formula & space group & case & functional & calculated lowest direct bandgap [eV] \\
\hline
Al2 In1 N3 & P3̄m1 & under 3 GPa pressure & WC & 2.956 \\